DFT-r2SCAN predicts that SrNbTeO6 (P-31c) has a number of electrons in occupied 2p states per O atom of 4.9 and a mean energy of the filled oxygen 2p states measured from the Fermi level of -4.89 eV.

DFT-r2SCAN predicts that Ag4TeS (No. 74) has a number of electrons in occupied 4d states per Ag atom of 9.9, a mean energy of the filled silver 4d states measured from the Fermi level of -4.29 eV, a number of electrons in occupied 5s states per Te atom of 1.8, a mean energy of the filled tellurium 5s states measured from the Fermi level of -11.91 eV, a number of electrons in occupied 5p states per Te atom of 4.8 and a mean energy of the filled tellurium 5p states measured from the Fermi level of -3.28 eV.

DFT-r2SCAN predicts that HfFeGe (Pnma) has a number of electrons in occupied 4p states per Ge atom of 3.2 and a mean energy of the filled germanium 4p states measured from the Fermi level of -3.76 eV.

r2SCAN+rVV10 predicts that BaUZrS6 (P-31c) has a number of electrons in occupied 5p states per Ba atom of 6.0, a DOS-weighted average of E − E_VBM over occupied Ba 5p states of -12.02 eV, a number of electrons in occupied 6d states per U atom of 2.9, a number of electrons in occupied 5f states per U atom of 2.8, a DOS-weighted average of E − E_VBM over occupied U 5f states of -1.01 eV and a number of electrons in occupied 4d states per Zr atom of 2.6.

r2SCAN+rVV10 gives TaV3Te8 (No. 166) a number of electrons in occupied 5d states per Ta atom of 3.9, a mean energy of the filled tantalum 5d states measured from the Fermi level of -2.97 eV, a number of electrons in occupied 3d states per V atom of 3.9, a mean energy of the filled vanadium 3d states measured from the Fermi level of -1.67 eV, a number of electrons in occupied 5s states per Te atom of 1.8 and a mean energy of the filled tellurium 5s states measured from the Fermi level of -11.18 eV.

r2SCAN+rVV10 predicts that RbLiSrCl4 (No. 11) has a number of electrons in occupied 4p states per Rb atom of 6.0, a DOS-weighted average of E − E_VBM over occupied Rb 4p states of -8.58 eV, a number of electrons in occupied 3p states per Cl atom of 5.8 and a DOS-weighted average of E − E_VBM over occupied Cl 3p states of -1.17 eV.

DFT-r2SCAN predicts that NaCa4F10 (No. 12) has a number of electrons in occupied 2p states per F atom of 5.7 and a DOS-weighted average of E − E_VBM over occupied F 2p states of -1.27 eV.

r2SCAN+rVV10 gives SrAg2Se2 (No. 164) a number of electrons in occupied 4d states per Ag atom of 9.9, a DOS-weighted average of E − E_VBM over occupied Ag 4d states of -3.52 eV, a number of electrons in occupied 4p states per Se atom of 5.2 and a DOS-weighted average of E − E_VBM over occupied Se 4p states of -2.54 eV.